Computed values

## GaIn4N5 [I-4], (001)-plane biaxial strain: +2.4%
r²SCAN results
lattice strain Δd/d0 of the (001) planes: -3.204 %

## Ga5IrZr [P4/mmm], (001)-plane biaxial strain: -2%
r²SCAN results
lattice strain Δd/d0 of the (001) planes: 1.757 %

## Mn2LaGeSi [I4mm], (001)-plane biaxial strain: +1%
GGA-PBEsol results
lattice strain Δd/d0 of the (001) planes: -1.070 %

## Al2MnV [P4/mmm], (001)-plane biaxial strain: +3%
GGA-PBEsol results
lattice strain Δd/d0 of the (001) planes: -4.708 %

## ZrHf3O8 [I-42m], (001)-plane biaxial strain: -1%
r²SCAN results
lattice strain Δd/d0 of the (001) planes: 0.476 %

## Mg4Ca4Si3Ge [I4mm], (001)-plane biaxial strain: +1%
HSE results
lattice strain Δd/d0 of the (001) planes: -0.660 %

## Co3WSi5 [I-4m2], (001)-plane biaxial strain: +1.6%
r²SCAN results
lattice strain Δd/d0 of the (001) planes: -1.513 %

## Mn2VSi [P4/mmm], (001)-plane biaxial strain: +1.5%
GGA-PBEsol results
lattice strain Δd/d0 of the (001) planes: -1.198 %

## AlInIr2Ti2Mg2 [P-4m2], (001)-plane biaxial strain: -1%
HSE results
lattice strain Δd/d0 of the (001) planes: 1.465 %

## Bi2Ba2O5 [Ima2], (001)-plane biaxial strain: -1.5%
HSE results
lattice strain Δd/d0 of the (001) planes: 1.150 %

## V2KS2O [P4/mmm], (001)-plane biaxial strain: -0.8%
GGA-PBEsol results
lattice strain Δd/d0 of the (001) planes: 0.483 %

## FeCa2O3Cl [P4/nmm], (001)-plane biaxial strain: +1%
r²SCAN results
lattice strain Δd/d0 of the (001) planes: -1.137 %

## Mn5ZnGa4 [P4/mmm], +1.6% biaxial strain in the (001) plane
GGA-PBEsol results
lattice strain Δd/d0 of the (001) planes: -2.123 %

## NpAsS [P4/nmm], (001)-plane biaxial strain: +1.5%
GGA-PBEsol results
lattice strain Δd/d0 of the (001) planes: -0.570 %

## TiNbCu4Al2 [P4/mmm], +2% biaxial strain in the (001) plane
r²SCAN results
lattice strain Δd/d0 of the (001) planes: -2.713 %

## SnSi4 [I-4m2], -2% biaxial strain in the (001) plane
r²SCAN results
lattice strain Δd/d0 of the (001) planes: 1.515 %